When hydrogen interstitial close to the amorphous Y2O3/amorphous SiO2 interface (1.3 Å from interface 1 in a-SiO2, bonded to 1 O for q = +1 and to 1 Si for q = -1) is calculated with HSE06 (remark: one site in one model; shallow levels aren't counted; includes a wider rearrangement of the stack), the preferred charge state for a Fermi level at the valence band top of amorphous Y2O3 is 1 e and the most stable charge state when EF lies at the CBM of a-Y2O3 is -1 e.